Simulation summary

Compound; Space group; Case; Functional; Shortest distance from Mo to the nearest Mo [Å]; Shortest distance from Mo to the nearest Rh [Å]; Shortest distance from Rh to the nearest Rh [Å]
Rh; Fm-3m; randomly placed Mo atoms on Rh sites, 12.0 per 100 lattice sites; DFT (PBEsol); 2.64; 2.58; 2.61